The reaction N-H* + Si2Cl6 → N-Si(SiCl3)Cl2* + HCl (first ligand exchange; SiCl3 = trichlorosilyl) on Si(100)-(2×1):NH2,H (1 NH2 + 1 H per dimer, all NH2 on one side of the row) (calculated in a cell of 1.18 square nanometers) was studied in r²SCAN+rVV10 (remark: this method missed its lab check on barriers), where its ETS relative to the separated reactants equals -0.33 eV and its reverse energy barrier from the product state before desorption equals 0.70 eV.
The reaction As-Se + H2 → As-H + H-Se of one molecule with one As-Se bond in amorphous As2Se3 (at one 2.52 Å bond picked for a low product, with the attacked As bonded to 3 Se, and the leaving Se to 2 As at an angle of 87° to the bond) was studied in r²SCAN+rVV10 (remark: barely checked against measurements; a learned potential made the glass; probably about 0.2 eV too low, to judge by coupled cluster on molecules), where its transition state energy ETS (referenced to the free gas and pristine glass) equals 1.32 eV and its Ea (from the molecule's lowest state next to the bond) equals 1.29 eV.
The reaction O-InEt2* + O3 → O-InEt(OOOEt)* (oxidant's insertion; following O-H* + InEt3 → O-InEt2* + C2H6; the grafted In is bonded to one O and one OH of the surface) on hydroxylated (101) surface of α-cristobalite SiO2, 4.9 OH nm⁻², all single silanols (cell cross-section 1.63 nm² parallel to the surface) was studied in rev-vdW-DF2//r²SCAN+rVV10 (remark: not checked against measurements; its electronic state is in doubt; one determinant describes ozone poorly), where its transition state energy with respect to the isolated reactants equals -0.68 eV and its backward reaction barrier equals 2.14 eV.
Within r²SCAN+rVV10, the reaction La-O + H2 → La-H + H-O of one molecule with one La-O bond in amorphous-phase LaAlO3 (site-averaged over 3 representative bonds) (remark: barely checked against measurements; a learned potential made the glass; probably about 0.2 eV too low, to judge by coupled cluster on molecules; the search is unsure in glasses with a metal; at some sites the attacked bond doesn't fully break; at some sites it includes a lasting rearrangement of the glass) is found to have a transition state energy ETS (referenced to the free gas and pristine glass) of 1.88 eV.
The reaction Si-OH + HBr → Si-Br + H2O of one molecule with one Si-OH bond in amorphous SiO2 network averaging 1/6 OH group per Si atom (model stoichiometry Si36O75H6) (site-averaged over 3 representative bonds) was studied in r²SCAN on r²SCAN+rVV10 geometries (remark: barely checked against measurements; the glass is a bond-switching model; probably about 0.2 eV too low, to judge by coupled cluster on molecules; a higher saddle may lie on the way; at some sites it includes a lasting rearrangement of the glass; at some sites a higher saddle may lie on the way), where its transition state energy ETS (referenced to the free gas and pristine glass) equals 1.32 eV.
The reaction Si-N + HBr → Si-Br + H-N of one molecule with one Si-N bond in SiBCN (amorphous, 8 at% H, model formula Si28B24N54C8H10) (minimum from a search over such bonds) was studied in PBE0-D3(BJ) on r²SCAN+rVV10 geometries (remark: barely checked against measurements; the glass is a bond-switching model; this glass's gap and easiest reactions may be those of defects; probably about 0.2 eV too low, to judge by coupled cluster on molecules; the molecule may have easier ways to react; may be too high, as the bonds picked for it gave no value; the attacked bond doesn't fully break), where its transition state energy ETS (referenced to the free gas and pristine glass) equals 6.27 eV.
Within RPBE//r²SCAN+rVV10, the reaction H2O(g) → OH* + H* (dissociative adsorption) at the two atoms of one dimer (bare As and bare As) on clean InAs(001)-β2(2×4) (outermost-layer dimer, 2.96 nm² slab cell) (remark: r2SCAN+rVV10 missed its lab check on barriers; a higher saddle may lie on the way) is found to have a transition state energy with respect to the isolated reactants of 2.07 eV and a backward reaction barrier of 0.65 eV.
Within r²SCAN on r²SCAN+rVV10 geometries, the reaction Hf-O + H2 → Hf-H + H-O of one molecule with one Hf-O bond in amorphous-phase HfAl2O5 (one scissile bond of 2.09 Å picked for a low-energy TS, attacked Hf centre bearing 6 O, departing O bearing 2 Al and 1 Hf at 99° and 111° to the scissile bond) (remark: barely checked against measurements; a learned potential made the glass; other bonds change too; probably about 0.2 eV too low, to judge by coupled cluster on molecules; the search is unsure in glasses with a metal; the attacked bond doesn't fully break) is found to have a transition state energy ETS (referenced to the free gas and pristine glass) of 1.43 eV.
The etch step (*Ge)2GeI2 + I(g) → (*Ge)GeI3 + *Ge• (I• breaking the Ge-Ge back bond; once the site has reacted with 1 HI) on dimer-reconstructed Ge(100)-(2×1) surface with each dimer atom capped by one H (simulation cell with a 1.28 nm² cross-section parallel to the surface) was studied in HSE06-D3(BJ)//r²SCAN+rVV10 (remark: this method missed its lab check on barriers; a structure isn't fully relaxed; its electronic state is in doubt; semilocal DFT tends to lower or remove radicals' barriers; the saddle may be that of another motion; without the halogen atom's spin-orbit coupling), where its TS energy relative to separated reactants equals -0.61 eV.
The reaction Si-O + NH3 → Si-NH2 + H-O of one molecule with one Si-O bond in amorphous-phase La2Si2O7 (minimum from a search over such bonds) was studied in PBE0-D3(BJ) on r²SCAN+rVV10 geometries (remark: barely checked against measurements; a learned potential made the glass; probably about 0.2 eV too low, to judge by coupled cluster on molecules; the search is unsure in glasses with a metal; includes a lasting rearrangement of the glass), where its transition state energy ETS (referenced to the free gas and pristine glass) equals 0.48 eV.
Within r²SCAN on r²SCAN+rVV10 geometries, the reaction In-O + H2 → In-H + H-O of one molecule with one In-O bond in amorphous In2O3 (at one 2.05 Å bond picked for a low product, with the attacked In bonded to 5 O, and the leaving O to 3 In at angles of 100° and 141° to the bond) (remark: barely checked against measurements; a learned potential made the glass; probably about 0.2 eV too low, to judge by coupled cluster on molecules; the search is unsure in glasses with a metal; reducing the cations instead may be far more favourable; the attacked bond doesn't fully break) is found to have a transition state energy ETS (referenced to the free gas and pristine glass) of 1.11 eV and an Ea (from the molecule's lowest state next to the bond) of 0.24 eV.
The reaction Nb-O + H2S → Nb-SH + H-O of one molecule with one Nb-O bond in amorphous-phase Nb2O5 (one bond selected for low E_product, r = 1.83 Å, θ(Nb–O–Nb) = 109°, nearest neighbors of attacked Nb: 5 O, of leaving O: 2 Nb) was studied in r²SCAN on r²SCAN+rVV10 geometries (remark: barely checked against measurements; a learned potential made the glass; probably about 0.2 eV too low, to judge by coupled cluster on molecules; the search is unsure in glasses with a metal; the attacked bond doesn't fully break), where its transition state energy ETS (referenced to the free gas and pristine glass) equals 0.63 eV and its Ea (from the molecule's lowest state next to the bond) equals 0.46 eV.
The reaction Zn-O + H2 → Zn-H + H-O of one molecule with one Zn-O bond in amorphous InGaZnO4 (mean over 3 typical bonds) was studied in r²SCAN on r²SCAN+rVV10 geometries (remark: barely checked against measurements; a learned potential made the glass; probably about 0.2 eV too low, to judge by coupled cluster on molecules; the search is unsure in glasses with a metal; reducing the cations instead may be far more favourable), where its transition state energy ETS (referenced to the free gas and pristine glass) equals 1.66 eV.
The reaction N2H4 → NHNH2* + H* (dissociative adsorption) on bare Ti(0001) (1.19 nm² cell) was studied in RPBE//r²SCAN+rVV10 (remark: r2SCAN+rVV10 missed its lab check on barriers; its electronic state is in doubt; r2SCAN+rVV10's magnetism here may be an artefact), where its transition state energy with respect to the isolated reactants equals -0.48 eV and its backward reaction barrier equals 2.31 eV.
The reaction Si-CH3 + CH3OH → Si-OCH3 + CH4 of one molecule with one Si-CH3 bond in porous organosilicate glass (SiCOH) with two methyl groups to three Si (modelled as Si27C18O45H54) (at one 1.83 Å bond picked as typical, with the attacked Si bonded to 3 O and 1 C, and the leaving C to 3 H and 1 Si at angles of 110°, 110° and 112° to the bond) was studied in rev-vdW-DF2 on r²SCAN+rVV10 geometries (remark: barely checked against measurements; the glass is a bond-switching model; probably about 0.2 eV too low, to judge by coupled cluster on molecules), where its transition state energy ETS (referenced to the free gas and pristine glass) equals 1.57 eV and its Ea (from the molecule's lowest state next to the bond) equals 2.04 eV.
Within rev-vdW-DF2//r²SCAN+rVV10, the etch step Cl(g) → Cl (on the site's own Si), with the surface's Ge-Si parted (the first reaction of Cl• near the Si-Si back bond of (*Ge)(*Si)SiCl2; once the site has reacted with 1 Cl2) on Si0.5Ge0.5(100)-(2×1), with one Cl on each dimer atom (1.22 nm² cell) (remark: r2SCAN+rVV10 missed its lab check on barriers; another bond may react more easily; includes the strain of a crowded layer; one random arrangement of the alloy; semilocal DFT tends to lower or remove radicals' barriers; the etchant has already bound at the start; the saddle may be that of another motion; without the halogen atom's spin-orbit coupling) is found to have a TS energy relative to separated reactants of -1.16 eV.